Simulation summary

Formula & Case & Functional & Remark & E$_{bind}$ of Cl (isolated-atom reference, positive = stable against loss of the atom), same charge 0 with and without the atom [eV] & Cl detachment energy to a free atom (electron chemical potential at the Ge valence band top, positive if bound) [eV] & E$_{b}$ vs. free Cl atom (E$_{F}$ at Ge midgap, positive if bound) [eV] & Binding energy relative to an isolated Cl atom with the Fermi level at the Ge conduction band minimum (positive = bound) [eV] \\
\hline
dangling bond on a Ge atom back-bonded to three Ge atoms, with Cl added, near the interface between GeO$_{2}$ and Ge(001) & d$_{int}$ = 0.8 Å (in Ge, from interface #1) & r²SCAN & one site in one model; the site was built around H, so may be tight; a lower structure may be missing; not checked against measurements & 2.90 & 2.76 & 2.62 & 2.49 \\